| compound | symmetry | functional | remark | formation energy per atom [eV atom⁻¹] |
|---|---|---|---|---|
| Ti8Pb3Ge | Imm2, no. 44 | r2SCAN+SOC | doubtful: it includes the strain energy of another functional's geometry | -0.2 |
| Ir2PtCu2Al3 | Cmm2, no. 35 | vdW-DF3-opt2 | - | -0.5 |
| Mg2ZrCu4Ge | P4/mmm | SevenNet-0 (machine-learned potential) | - | -0.1 |
| CdAlAsTe | R3m | mBEEF | - | -0.5 |
| InAlAsP | P2221, no. 17 | r2SCAN | - | -0.5 |
| Mg2Nb2Ti | I4/mmm, no. 139 | mBEEF | - | 0.1 |
| NbCu3 | I4/mmm, no. 139 | PBEsol | - | 0.1 |
| Sc2SbSe | R-3m, no. 166 | r2SCAN | - | -1.5 |
| AlNbO4 | F-43m | r2SCAN | - | -3.0 |
| Ba3AsBr3 | Pm-3m, no. 221 | r2SCAN+D3(BJ) | - | -2.3 |
| In2AlP2Bi | P-3m1, no. 164 | MS0 | - | -0.1 |
| Pt2AuCu3 | P4/mmm, no. 123 | HSE06 | - | -0.2 |
| YCuAu4 | R3m, no. 160 | PET-MAD-S 1.6 (machine-learned potential) | - | -0.5 |
| BeCu2GeTe4 | I-42m, no. 121 | HSE06 | - | -0.3 |
| Pb2CGe | I-42d, no. 122 | r2SCAN | - | 0.9 |
| Cs2AlH5 | P4/mmm | vdW-DF3-opt1 | - | -0.4 |